| formula | case | theory | barrier for diffusion through the framework [RT] | log₁₀[K$_{H}$/(mmol g⁻¹ bar⁻¹)] |
|---|---|---|---|---|
| SiO$_{2}$ of zeolite framework type ATO at a temperature of 390 K and a pressure of 4 bar | pure Xe | VASP (PBE-TS) | 0.661 | 0.945 |